Cl in place of Al at the NiAl(110)/2L graphene coincidence interface, solute on the most compressed Al site, 1.04 nm² per solute atom, 9:20 surface-cell match, 30° rotation, graphene strain 0.8% and -1.2% by r²SCAN+rVV10 (remark: not checked against measurements; an idealized interface, with no sites tried inside the graphene) → segregation energy from a substitutional site in bulk NiAl (negative if bound) -0.35 eV